Computed values

Calculations on Hf3B2N [P-3m1] (+1.2% uniaxial strain along [0001]) with AM05 yield a DOS within ~0.2 eV of EF of 0.296 states/eV per atom.